Calculated properties

SnAl₂Si₃O₁₁ (P1) by SevenNet-l3i5+D3(BJ) (machine-learned potential) => heat of formation -2.58 eV/atom